Simulation summary

crystal & method & shortest adsorbate-to-substrate C–Ru bond distance [angstrom] & shortest adsorbate-to-substrate H–Ru bond distance [angstrom] & maximum C-H bond length within the adsorbate [angstrom] & longest carbon-carbon bond length in the adsorbate [angstrom] \\
\hline
CH3CCH_ads on ruthenium (10-15) & rev-vdW-DF2 & 2.12 & 1.88 & 1.19 & 1.51 \\